Q: What does PET-OMat-S (machine-learned potential) give for In3Sc2YN6 (#164)?
A: The lowest optical phonon at the zone centre (negative if imaginary) is 66.43 cm⁻¹, the mean lattice thermal conductivity at 300 K is 5.565 W/(m K), the lattice thermal conductivity across the c axis at 300 K is 5.777 W/(m K), the lattice thermal conductivity along the c axis at 300 K is 5.141 W/(m K) and the mean lattice thermal conductivity at 300 K with a single isotope of each element is 5.567 W/(m K).

Task: estimate the DFT (PBEsol) result for AlGa3P3Sb (#38).
Answer: lowest optical phonon at the zone centre (negative if imaginary) 49.74 cm⁻¹, mean lattice thermal conductivity at 300 K 23.14 W/(m K) and mean lattice thermal conductivity at 300 K with a single isotope of each element 23.79 W/(m K)

Task: estimate the MACE-MPA-0 (machine-learned potential) result for ordered In0.4Al0.6Sb (#166).
Answer: lowest optical phonon at the zone centre (negative if imaginary) 36.66 cm⁻¹

Task: estimate the AM05 result for CuAuCa (#44) (remark: doubtful: it includes the strain energy of another functional's geometry).
Answer: energy of formation -0.41 eV/atom

Q: What does DFT (LDA) give for GaPtYSr (#38)?
A: The volume is 24.1 Å³/atom.

Q: What does DFT (PBEsol) give for ordered Ga0.875Al0.125N (#156)?
A: The volume is 11.3 Å³/atom.

Task: estimate the rVV10 result for ordered GaTe0.75Se0.25 (#156) (at p = 6 GPa).
Answer: lowest optical phonon at the zone centre (negative if imaginary) 30.95 cm⁻¹

Task: estimate the WC result for Ga3AuSc2 (#156).
Answer: density of states within about 0.2 eV of the Fermi level 0.265 states/eV per atom

Task: estimate the TM result for W4C2SiGe (#187) (lattice fixed to that of Ta4C2SiGe).
Answer: density of states within about 0.2 eV of the Fermi level 0.534 states/eV per atom

Task: estimate the MGGAC result for HfTiMo2 (Fm-3m).
Answer: density of states within about 0.2 eV of the Fermi level 1.565 states/eV per atom and mean Fermi velocity 4.307 10⁵ m/s

Task: estimate the DFT (r2SCAN) result for Cr4NbZr (#216).
Answer: lowest optical phonon at the zone centre (negative if imaginary) 193.3 cm⁻¹

Q: What does r2SCAN50 give for BaP3 (#12) (under biaxial strain of +3% in the (100) plane, other dimensions fixed)?
A: The theoretical smallest direct gap is 3.458 eV.